First-principles data

crystal & symmetry & functional & result \\
\hline
MoAgBr$_{6}$ & R-3 & r²SCAN+U+rVV10 & minimum molybdenum–bromine bond distance d$_{min}$ 2.56 angstrom; minimum silver–bromine bond distance d$_{min}$ 2.74 angstrom \\
C6H12FeN8O8 & P-1 & r²SCAN+rVV10 & minimum oxygen–hydrogen bond distance d$_{min}$ 0.97 angstrom; minimum carbon–hydrogen bond distance d$_{min}$ 1.08 angstrom; minimum carbon–nitrogen bond distance d$_{min}$ 1.16 angstrom; minimum oxygen–nitrogen bond distance d$_{min}$ 1.23 angstrom; minimum iron–nitrogen bond distance d$_{min}$ 1.88 angstrom \\